TaMo<sub>3</sub>N<sub>4</sub>, thin film exposing the (10-10) face, about 7 Å thick, with carbon in place of the outermost nitrogen by r²SCAN+D3(BJ)+SOC => work function 4.77 eV
Si2CGe [R3m], (11-20) surface, 5.2 Å film by DFT (LDA) => work function 4.94 eV
ordered W<sub>0.5</sub>Mo<sub>0.5</sub>Te<sub>2</sub>, Br-on-Te substitution (next to 2 Mo and 1 W) in a sheet, x_Br = 12.5% by DFT-PBEsol (remark: doubtful) => work function 4.09 eV
hexagonal ordered TaAs<sub>0.5</sub>P<sub>0.5</sub> (11-20) [P-6m2], 6.6 Å thick film by DFT-PBEsol => work function 4.48 eV